Simulation summary

With LDA, we obtain for ReLaSi2 (Cmcm) a density of electronic states g(E) within roughly 0.2 eV on either side of the Fermi level of 0.563 states/eV per atom.
With PET-OMAD-S (machine-learned potential), we obtain for CsNa2As (Fm-3m) a lowest Γ-point phonon frequency excluding acoustic modes (imaginary reported as negative) of 66.08 cm-1.
With LDA, we obtain for PtNiMo2Ti8 (I4/mmm) a density of electronic states g(E) within roughly 0.4 eV on either side of the Fermi level of 1.330 states/eV per atom.
With r2SCAN+D3(BJ), we obtain for CdI2-type NiO2 a cell volume per atom of 9.7 Å³ per atom.
With HSE06, we obtain for ZnSn3O4 (Amm2) a calculated E_g (direct) of 2.791 eV.
Calculations on AuHg2BSe4 (I-4) with SOGGA11-X yield a calculated E_g (direct) of 1.724 eV.
Calculations on CaScPt2Zn (I-4m2) with r²SCAN yield a phonon-limited basal-plane resistivity at 300 K of 23.48 μΩ-cm, a ρ_ph(300 K) along c of 14.53 μΩ-cm, an electron-phonon coupling constant λ of 0.258 and an electron mean free path at 300 K of 9.461 nm.
Calculations on ordered Sn0.5Si0.5C (Cm) with LDA yield a density of electronic states g(E) within roughly 0.4 eV on either side of the Fermi level of 0.064 states/eV per atom and a mixing energy relative to SiC and SnC in the Imm2 structure of 72.75 meV atom⁻¹.
Calculations on LaZn3Si (Fmm2) with r²SCAN yield a lattice parameter a of 5.930 Å, a length of lattice vector b of 5.949 Å, a c lattice constant of 10.63 Å, a ρ_calc of 6.435 g/cc, a mean NN distance of 2.628 Å and an average distance from Zn to its 4 nearest neighbors of 2.530 Å.
Calculations on La4CuAu2Ge (Pmm2) with TM (remark: doubtful: it includes the strain energy of another functional's geometry) yield a mixing energy relative to La4Au3Ge and La4Cu3Ge in the Pmm2 structure of 6.217 meV atom⁻¹.
With PBEsol, we obtain for CoPtGe2Si2 (R-3m) a cell volume per atom of 15.1 Å³ per atom.
Calculations on alpha-CF4 (C2/c) (pressure: 1 GPa) with r2SCAN+D3(BJ) yield a lowest Γ-point phonon frequency excluding acoustic modes (imaginary reported as negative) of 48.40 cm-1.